DFT results

| Crystal | Symmetry | System | Method | Remark | Result |
|---|---|---|---|---|---|
| Al5Ni2Pt2Ru | P4mm, tetragonal | - | DFT-LDA | - | density of states N(E) averaged over approximately E_F ± 0.2 eV 0.370 states/eV per atom |
| Cu2RuTa (100) surface | I4/mmm, tetragonal | 9.1 Å thick | GGA-PBEsol | - | surface energy 2.73 J m-2 |
| BaN4WZr | P21/m, monoclinic | neutral W antisite on the Zr site, 28-atom cell, μ_i = μ_i(pure element) | rev-vdW-DF2 | doubtful: it includes the strain energy of another functional's geometry | formation enthalpy 4.78 eV |
| AsGa7P6 | Cm, monoclinic | neutral As antisite on the P site (site 6 of 6), 28-atom cell, μ_i = μ_i(pure element) | HSE | doubtful: it includes the strain energy of another functional's geometry | formation enthalpy 0.17 eV |